Compound, Space group, System, Method, Remark, Result
Y2Cr2CSi2, C2/m, -, HSE06 hybrid DFT, -, electronic density of states near the Fermi level (within about 0.4 eV) 0.276 states/eV per atom
Sc4CuAuAg6, I4mm, -, HSE06 hybrid DFT, -, calculated band gap E_g 0.00 eV
AgZn4, C2/m, "(001) facet, 16.5 Å thick film", r2SCAN meta-GGA, doubtful, electronic density of states near the Fermi level (within about 0.2 eV) 0.252 states/eV per atom
BaMgS2O8, R-3, "niobium substitutional on sulfur (Nb_S), 1/8 substitution", DFT (PBEsol), -, ΔE_sub 0.17 eV
Hf2GaN, P63/mmc, "(10-10) facet, 13.8 Å thick film", rev-vdW-DF2, doubtful: it includes the strain energy of another functional's geometry, surface energy σ 2.65 J/m^2
strontium trisulfide, -, "film, in (100) orientation,, slab thickness of about 13 Å", BEEF-vdW, -, calculated band gap E_g 1.47 eV
TaPdNiTe3, P21/m, -, LDA (VWN), -, calculated band gap E_g 0.00 eV
RhPdNiAl, F-43m, "(110) facet, 8.4 Å thick film", r2SCAN meta-GGA, -, calculated band gap E_g 0.00 eV
Rh3Ga2Al2, R-3m, -, GAM, -, electronic density of states near the Fermi level (within about 0.2 eV) 0.491 states/eV per atom
YCo4Sn6, I-42m, -, HSE06 hybrid DFT, -, calculated band gap E_g 0.00 eV
LaScH2I4, C2/m, -, DFT-LDA, -, hole conductivity effective mass (directional harmonic mean) 1.347 m_e
Pb3SSeTe, Imm2, "indium substitutional on lead (In_Pb) (site 3 of 3), 6.67% In doping", r2SCAN meta-GGA, -, cell length a 4.364 Å; b-axis length 6.318 Å; cell parameter along the c axis 13.18 Å; average distance from the dopant site to its 6 nearest neighbors 3.108 Å; relative change in volume per atom -0.193 %